## reaction Ru(EtCp)(dmpd)* → Ru(cyclo[C(CHCH3)CHCHCHCH])(dmpd)* + H* on Ru(0001), dmpd: 2,4-dimethylpentadienyl
optB88-vdW//rev-vdW-DF2 results
remark: the same calculation in rev-vdW-DF2 missed its lab check; an adsorbed state has a lower form, perhaps behind a barrier
forward activation barrier from the adsorbed reactant: 0.43 eV

## wz-GaN with a cation-site La concentration of 33.3%, (0001) film at +3% biaxial strain, one quasi-random Ga32La16N48 cell
DFT (r2SCAN) results
remark: not checked against measurements
vL along c at constant D: 5.82 km/s

## cyclo[CH(SiH3)CHCHCHCH] adsorbate on IrSi(011) with Si termination (axes b < a < c)
rev-vdW-DF2 results
remark: some starts fell apart, so it may be short-lived
adsorption-induced change in zero-point energy: 0.03 eV
q_ads (Bader): -1.11 e
work function change upon adsorption at one adsorbate per 1.57 nm²: -0.24 eV
highest-frequency harmonic mode of the adsorbate: 3101 cm⁻¹

## clean (100)-oriented tungsten surface, one impact of a neutral 8 eV He atom, incident along the normal, on a line that passes 1.18 Å from W at the top and 1.37 Å from W 1.5 Å below the top, slab at 0 K, depths below the host's highest atom, negative above it
r2SCAN molecular dynamics results
remark: one trajectory, not a mean
depth z of the projectile 23.8 fs into the simulation: 0.05 Å
depth z of the projectile 25.9 fs into the simulation: 0.13 Å
depth z of the projectile 37.1 fs into the simulation: -0.18 Å
depth z of the projectile 45.8 fs into the simulation: -1.37 Å
depth z of the projectile 53.2 fs into the simulation: -2.59 Å
depth z of the projectile 60.3 fs into the simulation: -3.81 Å